Simulation summary

Compound & Space group & System & Theory & Remark & Result \\
\hline
wurtzite ZnO with Be on 8.33% of the cation sites & - & (0001) film at +1% biaxial strain, one quasi-random Zn44Be4O48 cell, lowest unconstrained path found for polarization reversal in 48 formula units & DFT-PBEsol & not checked against measurements & switching barrier 53.3 meV per formula unit \\
GaAs (gallium(III) arsenide) & F$\bar{4}$3m, #216 & substitutional B on the Ga site at the Ga core of a Lomer dislocation, Burgers vector 1/2⟨110⟩, line along ⟨110⟩, glide plane (001), core structure: 5/7 ring, one defect per 16.0 Å of line & DFT-r2SCAN & this method missed its lab check in Si; the clean dislocation would itself be charged; the crystal between the cell's cores is strongly sheared & binding energy to the dislocation (positive if they attract, charge 0) 1.09 eV \\
wurtzite BeO & P63mc & Pt on Be's site & DFT-r2SCAN & this charge state isn't settled & Bader charge of the Pt atom (defect charge +2) 1.46 e; Bader charge of the Pt atom (defect charge 0) 0.82 e \\
Ta(CH$_{3}$O)$_{4}$(NH$_{3}$)* → Ta(CH$_{3}$O)$_{4}$(NH$_{2}$)* + H* on the N-terminated ε-TaN(10$\bar{1}$1) surface & - & - & harmonic transition-state theory on optB88-vdW//rev-vdW-DF2 & the same calculation in rev-vdW-DF2 missed its lab check on barriers; a bond is so stretched that an adsorbate may be little more than its pieces & log10 of the backward rate constant in s⁻¹ (300 °C, per site at unit coverages) -4.0 \\
the reaction 2 Ni(dmap)2(g) + 9/2 [AlH(CH3)2]2(g) → Ni2Al3(s) + 6 Al(CH3)3(g) + 4 CH3N(CH3)CH2C(CH3)O(g) + 13/2 H2(g) & - & dmap: 1-dimethylamino-2-propoxide & RPBE//rev-vdW-DF2 & this method missed its lab check, putting depositions too far uphill & electronic reaction energy -0.24 eV; reaction free energy with each gas at 1 bar (200 °C) -8.98 eV; reaction free energy with each gas at 1 bar (300 °C) -10.59 eV; reaction free energy with each gas at 1 bar (400 °C) -12.20 eV \\
c-Si (Fd-3m) at a substitutional Pb doping level of 3.9×10²⁰ cm⁻³ (atomic fraction 0.781%) & - & periodic charge-neutral doping, pristine r2SCAN lattice constants, SOC not included & DFT-r2SCAN & the same calculation in HSE06 missed its lab check & theoretical change in the band gap on doping (between the host-like band edges) -0.041 eV \\
wurtzite aluminum nitride & - & nearest-neighbor N$_{i}$–Zr$_{Al}$ pair, charge +1, spin 1/2, about C1 symmetry, nucleus: Al with 4 N at 1.79 to 1.86 Å, 1.79 Å from the atom with the most spin & r2SCAN on HSE06 geometries & the isotropic part lacks core polarization & isotropic ²⁷Al hyperfine coupling a -15.0 MHz; axial ²⁷Al hyperfine coupling b (A∥ = a + 2b) 1.18 MHz \\
Si(100)-(2×1), with one NH2 and one H on each dimer, and every NH2 on the same side of the row & - & surface N atom (bonded to 2 H and Si, and to Si of the adsorbate; level with the adsorbate-free surface's top heavy atom) beside intact adsorbed SiCl4, coverage 0.85 per nm² & HSE06 ΔSCF on r2SCAN+rVV10 geometries & its lab check passed, but had no case like this & core-level N 1s binding energy (from the vacuum level of the adsorbate-free surface, calibrated to one measured line) 403.85 eV \\
(110) MgF$_{2}$ & - & ligand transfer F* + B(CH3)3 → CH3* + BF(CH3)2, which hands CH3 to a top Mg atom (originally bonded to 5 F), surface unit cell of 1.58 nm² & HSE06-D3(BJ)//r2SCAN+rVV10 & r2SCAN+rVV10 missed its lab check on barriers; a lower path may exist & activation barrier (from the adsorbed state) 2.27 eV; transition-state energy (relative to the separated reactants) 1.47 eV; reverse barrier (from the adsorbed products) 0.22 eV \\
amorphous indium gallium zinc oxide with an atomic ratio of In:Ga:Zn = 1:3:6 & - & O atom (bonded to 4 Zn at 1.95 to 2.02 Å), quenched structure 5, no defects & HSE06 on r2SCAN geometries & such values missed their lab check; a learned potential made the glass & quadrupole coupling C_Q of ¹⁷O -0.96 MHz \\
clean (010) face of orthorhombic NiSi (Pnma, shortest axis b) & - & surface Ni atom (bonded to 5 Si, and to Sn of the adsorbate; level with the adsorbate-free surface's top heavy atom) beside intact adsorbed Sn(NMe2)4, areal coverage of 0.44 per square nanometer & RPBE ΔSCF on r2SCAN+rVV10 geometries & its lab check passed, but had no case like this; the thin slab distorts; the surface is metastable, as it has a lower form; at best metastable, as a reacted form is lower & core-level Ni 2p3/2 binding-energy shift (relative to the substrate's own line) -0.81 eV \\
monolayer TiOCl$_{2}$ (NbOI$_{2}$ type) & - & initialized with a polar distortion and relaxed & DFT-r2SCAN & not checked against measurements; another form is lower than the polar one & lattice constant along the metal-oxygen chain axis 3.764 Å; lattice constant along the halogen-bridged axis 6.975 Å; thickness between its outer atomic planes 3.35 Å; metal dimerization (long minus short metal-metal distance across the halogen bridges) 0.000 Å; in-plane 2D polarization 222 pC/m; effective charge of a metal atom over its polar displacement 9.0 e \\